First-principles data

## the aqueous equilibrium [Au(H2O)4]³⁺ + Cl⁻ ⇌ [AuCl(H2O)3]²⁺ + H2O
r2SCAN-D4/SMD//B3LYP-D4 with no outer waters results
remark: the same calculation in ωB97M-V/SMD missed its lab check; the method's mean absolute error on like measurements is 8.8 log units
log10 of the complex formation constant at 25 °C: 28.1